Computed values

When Pt4Ag6LiAu [I4/mmm] is calculated with HSE, the mean atomic volume is 16.3 Å³ per atom.